formula & symmetry & system & functional & remark & surface energy [J/m2] \\
\hline
monoclinic Sc$_{15}$VRu$_8$OsPt$_7$ & Cm, monoclinic & (001) facet & DFT-r2SCAN & - & 1.87 \\
tetragonal Ti$_2$CoNiSb$_2$ & P$\bar{4}$m2, tetragonal & (100) facet, without spin polarization & DFT-r2SCAN & - & 1.40 \\
rhombohedral Sc$_{18}$Sn$_4$N$_{17}$ & R$\bar{3}$m, rhombohedral & (0001) facet & r2SCAN+rVV10 & - & 0.56 \\
tetragonal ordered In$_{0.5}$Al$_{0.5}$Bi & I$\bar{4}$2d, tetragonal & (211) facet & r2SCAN+rVV10 & - & 0.55 \\
tetragonal Th$_3$Ta$_2$N$_7$ & I4/mmm, tetragonal & (001) facet & DFT-r2SCAN & perhaps lowered by a distortion & 1.38 \\
Ti4RuO10 & P42/mnm & (102) surface & DFT-r2SCAN & - & 1.34 \\
orthorhombic NaSc₇V₇O₂₈(ClO₄) & Fmm2, orthorhombic & (100) slab & DFT-r2SCAN & - & 0.50 \\
tetragonal GeS$_2$ & I$\bar{4}$2d, tetragonal & (100) facet & DFT-r2SCAN & - & 0.53 \\